MoY3O7 in C222_1 by r²SCAN+U -> energy separation between the spin-up and spin-down valence band maxima 1.14 eV, opposite-spin conduction band edge above the CBM 0.53 eV
NpMn3O6F2 in C2/m by r²SCAN+U -> energy separation between the spin-up and spin-down valence band maxima 1.69 eV, opposite-spin conduction band edge above the CBM 0.60 eV
RuTl6F12 in P-1 by r2SCAN -> energy separation between the spin-up and spin-down valence band maxima 0.44 eV, opposite-spin conduction band edge above the CBM 0.67 eV
PuCdRbTe3 in Cmcm by r²SCAN+rVV10 -> energy separation between the spin-up and spin-down valence band maxima 0.65 eV, opposite-spin conduction band edge above the CBM 1.20 eV
K2SrNiN6O12 in Fm-3 by r²SCAN+U -> energy separation between the spin-up and spin-down valence band maxima 0.98 eV, opposite-spin conduction band edge above the CBM 0.09 eV
C18H38FeN14Ni in P-1 by r²SCAN+rVV10 -> energy separation between the spin-up and spin-down valence band maxima 0.44 eV, opposite-spin conduction band edge above the CBM 1.31 eV
C14H13CuN3OS in P-1 by r²SCAN+rVV10 -> energy separation between the spin-up and spin-down valence band maxima 0.07 eV, opposite-spin conduction band edge above the CBM 0.74 eV
Fr3Pu2Cl8 in P-1 by r²SCAN+U -> energy separation between the spin-up and spin-down valence band maxima 4.07 eV, opposite-spin conduction band edge above the CBM 1.09 eV
Ni(NO3)2·4H2O in P-1 by r²SCAN+U+rVV10 -> energy separation between the spin-up and spin-down valence band maxima 0.30 eV, opposite-spin conduction band edge above the CBM 0.00 eV
AgPuH2Br8 in P-1 by r²SCAN+rVV10 -> energy separation between the spin-up and spin-down valence band maxima 0.06 eV, opposite-spin conduction band edge above the CBM 1.77 eV
VRuCl6 in P31m by r²SCAN+U+rVV10 -> energy separation between the spin-up and spin-down valence band maxima 0.56 eV, opposite-spin conduction band edge above the CBM 1.50 eV
Cr2FeBiO8 in C2/m by r²SCAN+U -> energy separation between the spin-up and spin-down valence band maxima 0.31 eV, opposite-spin conduction band edge above the CBM 0.72 eV
KEu(SO4)2·H2O in P2_1/c by r2SCAN -> energy separation between the spin-up and spin-down valence band maxima 0.14 eV, opposite-spin conduction band edge above the CBM 3.95 eV
C16H20CoN14 in P-1 by r²SCAN+rVV10 -> energy separation between the spin-up and spin-down valence band maxima 0.05 eV, opposite-spin conduction band edge above the CBM 0.40 eV
CoV3P6O24 in P1 by r²SCAN+U -> energy separation between the spin-up and spin-down valence band maxima 0.05 eV, opposite-spin conduction band edge above the CBM 0.01 eV
URaS3 in Pnma by r²SCAN+rVV10 -> energy separation between the spin-up and spin-down valence band maxima 1.45 eV, opposite-spin conduction band edge above the CBM 0.92 eV
CrTiWO6 in P42nm by r²SCAN+U -> energy separation between the spin-up and spin-down valence band maxima 1.28 eV, opposite-spin conduction band edge above the CBM 0.48 eV
V2Cr2MgS8 in Imm2 by r2SCAN -> energy separation between the spin-up and spin-down valence band maxima 0.44 eV, opposite-spin conduction band edge above the CBM 0.38 eV
MoTl2KF6 in Fm-3m by r²SCAN+U -> energy separation between the spin-up and spin-down valence band maxima 2.67 eV, opposite-spin conduction band edge above the CBM 0.08 eV
chromium(III) iodide (CrI3) in C2/m by r²SCAN+U+rVV10 -> energy separation between the spin-up and spin-down valence band maxima 0.16 eV, opposite-spin conduction band edge above the CBM 1.60 eV
ZnCrTiP3O12 in R3c by r²SCAN+U -> energy separation between the spin-up and spin-down valence band maxima 0.75 eV, opposite-spin conduction band edge above the CBM 0.01 eV
C7H15B10CoS2 in P-1 by r²SCAN+rVV10 -> energy separation between the spin-up and spin-down valence band maxima 0.02 eV, opposite-spin conduction band edge above the CBM 0.32 eV
BaCuCO3F2 in P6_3/m by r²SCAN+U -> energy separation between the spin-up and spin-down valence band maxima 0.27 eV, opposite-spin conduction band edge above the CBM 3.45 eV
Am3O4Br in Cmcm by r2SCAN -> energy separation between the spin-up and spin-down valence band maxima 2.61 eV, opposite-spin conduction band edge above the CBM 1.69 eV